crystal & symmetry & functional & ΔE_mix vs. Cmcm MgTi2O5 and Cmcm MgSn2O5 [meV/atom] \\
\hline
SnTi3Mg2O10 & Cm, #8 & DFT-LDA & 22.34 \\